Compound	Space group	System	Theory	Remark	Result
rhombohedral Ge$_{2}$SeS	R3m	(11-20) slab	r²SCAN+rVV10	-	surface formation energy 0.46 J/m2
hexagonal SrCo$_{2}$Ni$_{3}$	P6/mmm	-	r2SCAN	-	ρ 7.21 g/cm^3; atomization energy per atom 4.06 eV atom⁻¹
MgPdTeO6	P42nm	(211) surface	r2SCAN	may be polar	surface formation energy 1.52 J/m2
tetragonal Co$_{5}$Ir$_{2}$Pd$_{8}$	I4/m	-	r2SCAN	-	maximum atomic magnetic moment μ$_{max}$ 2.27 Bohr magnetons; magnetization 0.84 T; absolute spin polarisation at the Fermi level 38 %; E(lowest non-FM order) − E(FM) 34 meV per magnetic atom
monoclinic PbZn$_{16}$Sn$_{7}$O$_{32}$	C2/m	-	r²SCANh	-	calculated E$_{g}$ (with SOC) 2.33 eV; ρ 6.66 g/cm^3; E$_{hull}$ (compound itself excluded from the hull) 20 meV per atom
Cs3Nb8O12	I4/mmm	(001) surface	r2SCAN	-	surface formation energy 0.10 J/m2
trigonal Hf$_{19}$C$_{11}$P$_{5}$S$_{4}$	P3m1	compare: mixture	BEEF-vdW against the same mixture relaxed again	-	formation energy from competing phases (BEEF-vdW) 45 meV per atom
Hf2In2N	R-3m	-	r2SCAN	-	V/N 18.7 A^3/atom